First-principles data

We ran DFT (LDA) on CuSbS2 [P3m1] and found that its lowest optical phonon frequency at Γ (imaginary shown as negative) is 21.48 1/cm.